According to ωB97X-V, the gas-phase oxidative addition Ru(PhEt) + CH4 → RuH(PhEt)(CH3) (PhEt: ethylbenzene) has a Hirshfeld atomic charge on ruthenium in reactant 1 of 0.20 e.
At the ωB97X-D3(BJ) level, the oxidative addition reaction RuCl2(CO)2 + HI → RuHCl2I(CO)2 in the gas phase shows a Hirshfeld atomic charge on ruthenium in reactant 1 of 0.47 e, a reacting I-H bond distance in reactant 2 of 1.61 angstrom, an I–H Mayer bond order in the second reactant (reacting bond) of 0.99 and a Hirshfeld charge at the I center of the second reactant of -0.06 e.